{"compound": "film of barium zirconate (100) [Pm-3m] on lead zirconate (001) [Pbam]", "method": "r2SCAN+rVV10", "interface separation energy [J m⁻²]": 2.69, "smallest cross-interface atomic separation [angstrom]": 2.10, "interface dipole barrier [eV]": -1.69}
{"compound": "Ga0.7Al0.3O1.5 in contact with gallium nitride", "method": "r2SCAN with hybrid band edges", "remark": "a learned potential made the glass; this method failed a lab check: barrier for electrons", "electron barrier height [eV]": 1.011}